When a Si dangling bond (backed by three Si) with B in place of the Si near the interface of SiO2 on Si0.75Ge0.25(001) strained to Si (located in Si₀.₇₅Ge₀.₂₅, interface 2 at a distance of 0.8 Å) is calculated with HSE (remark: one site in one model; this method missed its lab check), the one third of the trace of the 11B hyperfine tensor A, atom with the most spin, charge state -1 is 49.4 MHz.
When the reaction O-H* + MnCp2 → O-Mn(C5H5)* + CpH (first ligand exchange) on hydroxylated α-Al2O3(0001), with 15.3 bridging OH per nm² (1.37 nm² cell) is calculated with rev-vdW-DF2//r²SCAN+rVV10 (remark: r2SCAN+rVV10 missed its lab check on barriers; a higher saddle may lie on the way; a spin crossing wasn't calculated; the path ends above the lowest product, and the step's own rise may be far lower; the saddle covers only a later part of the step), the energetic span of the reaction path, desorption included (largest rise from any state to a later one) is 2.20 eV.
We ran vdW-DF2 on BCl3 adsorbed on bare Nb(110) (coverage 0.81 per nm², intact) (remark: the same calculation in r2SCAN+rVV10 missed its lab check; at best metastable, as a reacted form is lower in r2SCAN+rVV10) and found that its E_ad (negative values indicate attraction to the surface) is -1.48 eV.
We ran DD-r²SCAN on Ge replacing Y in cubic Y₂O₃ (Y site, CN = 6 (O), d_avg = 2.28 Å, M = 0 μB (q = +1), 1 μB (q = 0)) (remark: one charge is never the lowest (negative U)) and found that its configuration coordinate displacement ΔQ for the +1/0 transition is 5.09 amu^½ Å and its maximum ionic displacement between the +1 and 0 charge states is 0.93 Å.
When Ag replacing Hf in ordered Hf₀.₅Zr₀.₅O₂ (Pc) (polar orthorhombic phase, Hf and Zr in alternate (001) planes, charge +1, spin 1, about C1 symmetry, nucleus: Hf with 7 O at 2.03 to 2.24 Å, 2.24 Å from the atom with the most spin) is calculated with r²SCAN on HSE06 geometries (remark: hardly checked against measurements for such a metal; a lower, rearranged state exists; the isotropic part lacks core polarization), the Hf-177 isotropic HFCC is -6.51 MHz and the ¹⁷⁷Hf anisotropic hyperfine parameter b (A∥ = a + 2b) is -0.22 MHz.
When an O atom (bonded to 3 In and 1 Zn; 3.55 Å from the defect) at an O vacancy (charge +2; the missing O was bonded to 3 In and 1 Zn; nearest metals Zn at 1.8 Å, In at 2.5 Å, In at 2.7 Å, In at 2.7 Å and Zn at 3.0 Å) in non-crystalline In-Zn oxide of metal composition In:Zn = 1:1 is calculated with LAK on r²SCAN geometries (remark: such values missed their lab check; a learned potential made the glass; includes a lasting rearrangement of the glass), the ¹⁷O quadrupolar coupling constant C_Q is -2.41 MHz.
When a Zn atom (neighbours O at 2.11, 2.12, 2.15 and 2.25 Å; H at 1.64 Å; nearest metal Zn at 3.14 Å; 1.64 Å from the defect) at interstitial H (charge -1; as H on metal; nearest metals Zn at 1.6 Å, Zn at 2.4 Å, In at 2.7 Å, In at 3.3 Å and In at 3.4 Å) in non-crystalline In-Zn oxide of metal composition In:Zn = 2:1 is calculated with r²SCAN (remark: not checked against measurements; a learned potential made the glass; usually not the lowest form at this charge; without the cell's charged background, about 0.2 eV higher per unit of positive charge; with the core hole its sign may differ), the initial-state ΔBE(Zn 1s) vs. the Zn mean in the defect-free film is 0.24 eV and the initial-state chemical shift of the Zn 1s XPS binding energy from the same atom's defect-free value is -0.05 eV.
When SiGe (F-43m) with O on 6.25% of the Si sites (1.5×10²¹ cm⁻³) (ordered alloy, periodic array of neutral dopants, at the undoped r2SCAN lattice, site symmetry mm2, no spin-orbit coupling) is calculated with HSE06 on r²SCAN geometries (remark: not checked against measurements; the host is distorted throughout the cell; another form is close in energy, and other methods may prefer it), the ΔE_C on doping, lowest sublevel of the split edge is -0.359 eV, the unfolded spectral weight of the lowest component of the split conduction band minimum is 9 %, the ΔE of the second-lowest split CBM level (doped minus undoped) is 0.319 eV and the spectral weight of the second-lowest sublevel of the split CBM is 75 %.
When As replacing O in rhombohedral YOF (R3̄m) is calculated with r²SCAN, the N_unpaired (q = +7) is 0.0, the N_unpaired (q = +5) is 0.0, the N_unpaired (q = +3) is 0.0, the N_unpaired (q = +1) is 0.0, the N_unpaired (q = 0) is 1 and the N_unpaired (q = -1) is 0.0.
We ran r²SCAN molecular dynamics on one impact of a neutral 25 eV Ar atom on initially bare TiN(100), after adding 8.4 Cl per nm² (perpendicular impact 0.1 Å from the topmost atom (Cl), trajectory 0.10 Å from Cl at +2.2 Å relative to the top and 0.10 Å from Ti at the top, substrate T = 0 K, depth referenced to the highest host atom, negative values above it) (remark: one trajectory, not a mean) and found that its distance between the projectile and the closest atom at time 1.2 fs is 3.67 Å, its distance between the projectile and the closest atom at time 7.1 fs is 3.02 Å, its distance between the projectile and the closest atom at time 13.1 fs is 2.38 Å, its distance between the projectile and the closest atom at time 19.4 fs is 1.80 Å, its distance between the projectile and the closest atom at time 26.1 fs is 1.59 Å and its distance between the projectile and the closest atom at time 35.5 fs is 2.05 Å.
We ran HSE06 on r²SCAN geometries on an O atom (bonded to 1 In, 1 Ga and 2 Zn; 3.27 Å from the defect) at interstitial H (charge -1; as a hydroxyl; nearest metals Zn at 2.3 Å, In at 2.6 Å, Ga at 2.8 Å, In at 2.9 Å and Zn at 3.0 Å) in In-Ga-Zn oxide (amorphous, 5:1:3 metal atomic ratio) (remark: such values missed their lab check; a learned potential made the glass; it may ionize in a larger cell; metals trap two of the electrons, and in HSE06 such forms are almost never as stable as charge +1) and found that its ¹⁷O quadrupolar coupling constant C_Q is 3.65 MHz.
We ran r²SCAN on an O atom (neighbours Zn at 1.88 Å (which has 4 O), Zn at 2.00 Å (4 O), In at 2.03 Å (5 O); 2.5 Å from the defect) at interstitial H (charge -1; as H on metal; nearest metals Zn at 1.7 Å, Zn at 1.7 Å, Zn at 2.1 Å, Zn at 2.6 Å and In at 3.1 Å) in amorphous In-Zn oxide (In:Zn = 1:5) (remark: such values missed their lab check; a learned potential made the glass; usually not the lowest form at this charge) and found that its ¹⁷O quadrupolar coupling constant C_Q is 4.40 MHz and its EFG asymmetry parameter η is 0.82.
We ran LAK on r²SCAN geometries on an O atom (bonded to 2 In and 2 Zn; 2.61 Å from the defect) at an O vacancy holding one H (charge +1; as H on metal; the missing O was bonded to 3 In and 1 Zn; nearest metals In at 2.2 Å, In at 2.5 Å, Zn at 2.5 Å, In at 2.5 Å and In at 3.0 Å) in In-Ga-Zn oxide (amorphous, 1:3:6 metal atomic ratio) (remark: such values missed their lab check; a learned potential made the glass) and found that its ¹⁷O quadrupolar coupling constant C_Q is 2.46 MHz.
We ran GGA-PBEsol on the band of the O-H stretch of weakly hydrogen-bonded OH bonded to Si (6 modes per cell) at the reacting site after the step O-H* + MoO2Cl2 → O-MoO2Cl* + HCl on OH-functionalized 4H-SiC(0001) with one group per top-layer Si atom (computational cell 1.0 nm² in area) (remark: not checked against measurements; an idealized termination; the product may have lower forms) and found that its surface-normal component of the infrared intensity per cell is 140 km/mol.
When Pd diffusion via vacancies in TaC (Fm3̄m) (C-substitutional, in a pair with V_C, rich limits at Δμ_i = 0 or zero vacancy formation energy, whichever is reached first, without other compounds) is calculated with optB86b-vdW on r²SCAN geometries (remark: the same calculation in r2SCAN missed its lab check; diffusion in real samples may be far faster), the E_a for diffusion, equilibrium c_v, Ta-rich is 3.15 eV and the E_a for diffusion, equilibrium c_v, C-rich is 3.74 eV.
When the reaction Ru(Me-amd)2(CO)2* → Ru(Me-amd)2(CO)* + CO* on Ru(0001) precovered with 5.7 NH per nm² (1.59 nm² cell, Me-amd: N,N'-dimethylacetamidinate) is calculated with rev-vdW-DF2, the breaking Ru-C bond distance at the TS is 2.61 Å, the absolute value of the transition-state imaginary frequency, frozen slab is 218 cm-1, the net adsorbate charge at the transition state from Bader analysis is -1.22 e and the E_ZPE(TS) − E_ZPE(IS) is -0.04 eV.
We ran r²SCAN with half a core hole on an O atom (neighbours Zn at 2.00 Å (which has 4 O), In at 2.05 Å (5 O), In at 2.14 Å (5 O), Zn at 2.18 Å (4 O)) in reduced-density amorphous InGaZnO₄ (ρ = 5.24 g cm⁻³) (sample 8, generated by quenching, no defect introduced, smeared by 1 eV, energy axis anchored to the peak position measured for ZnO) (remark: such values missed their lab check; a learned potential made the glass) and found that its photon energy at which the O K-edge absorption cross section first reaches 0.25 Mb is 531.76 eV, its absorption-weighted mean photon energy ⟨E⟩ at the O K edge from 528 to 548 eV is 538.61 eV, its O K-edge NEXAFS peak position (1st of 3) is 533.9 eV, its hν at the 2nd of 3 O K-edge absorption maxima is 538.1 eV and its oxygen K-edge NEXAFS peak position (3rd peak out of 3) is 542.9 eV.
We ran RPBE//rev-vdW-DF2 on HCO(ads) on N(CH₃)₂-precovered Mo(110) with a N(CH₃)₂ areal density of 2.7 × 10^14 cm⁻² (slab area 1.12 × 10⁻¹⁴ cm² per cell) (remark: the same calculation in rev-vdW-DF2 missed its lab check on clean surfaces) and found that its formation energy taking CH₄(g), H₂O(g) and H₂(g) as reference states is 0.98 eV and its weakening of adsorption relative to the clean surface (positive if weaker) is 0.02 eV.
We ran rev-vdW-DF2 on the band of the symmetric Ga-C stretch of CH3 bonded to Ga (one mode per cell) at the reacting site after the step GaMe3 → GaMe2* + Me* on Ir(111) (clean) (computational cell 1.0 nm² in area) (remark: such values missed their lab check in r2SCAN+rVV10; the product may have lower forms) and found that its harmonic vibrational wavenumber ν̃ is 484 cm-1.
When aqueous Ge–O cleavage of Ge(OH)₃-OH by the HF/H₃O⁺ pair (3 extra explicit H2O, [preassociated etchant] = 1 M, associative mechanism) is calculated with PBE0-D3(BJ)/SMD//B3LYP-D4 (remark: this method missed its lab check; the change with temperature is unreliable), the log10 of the pseudo-first-order Eyring rate constant per bond in s⁻¹ at 80 °C and 1 mol/L preassociated etchant is 5.9.
We ran HSE on Sn_Zn near the a-Al₂O₃/a-InGaZn₄O₇ interface (at a depth of 0.3 Å in amorphous Al₂O₃ from interface 2, 3-fold coordinated by O) (remark: one site in one model) and found that its net spin moment, q = +1 is 1 μ_B, its length of the shortest bond formed by the Sn atom, with O, charge state +1 is 2.091 Å, its IAO charge on the tin atom (q = +1) is 1.40 e and its largest atomic Hirshfeld spin population, on Sn, charge state +1 is 0.42 μ_B.
When the third transition state in the aqueous cleavage of the Si-Ge bond of SiH(OH)2-GeH3 (a cluster model of SiGe) by water (helped by H3PO4) (3 further explicit waters, etchant at 1 mol/L, associative path; at this point: H transfer) is calculated with ωB97M-V/SMD//B3LYP-D4, the central Si atomic charge (IAO) is 1.69 e and the intrinsic atomic orbital (IAO) charge of the departing germanium is -0.16 e.
We ran HISS on a complex of added H and an O dangling bond (two Hf nearest neighbors) in the vicinity of the a-HfO₂/single-layer MoS₂ interface (z = 1.2 Å into amorphous HfO₂, with z = 0 at interface 2) (remark: one site in one model; shallow levels aren't counted; a lower structure may be missing) and found that its stable net charge for a Fermi energy anywhere between the band edges of the MoS₂ monolayer is 0.00 e.
We ran HISS on N replacing O in cubic Sc₂O₃ (Ia3̄) (total magnetic moment 2 μB for q = +3 and 1 μB for q = +2) (remark: one charge is never the lowest (negative U); such values missed their lab check) and found that its Franck–Condon relaxation energy in charge state +3 after a vertical transition from charge state +2 is 1.48 eV, its mean number of phonons emitted (Huang–Rhys factor) on relaxing in charge state +3 from the charge +2 geometry is 26, its effective phonon energy ħΩ in charge state +3, along the +3/+2 configuration coordinate is 54 meV, its Franck–Condon relaxation energy in charge state +2 after a vertical transition from charge state +3 is 1.49 eV, its mean number of phonons emitted (Huang–Rhys factor) on relaxing in charge state +2 from the charge +3 geometry is 26 and its effective phonon energy ħΩ in charge state +2, along the +3/+2 configuration coordinate is 53 meV.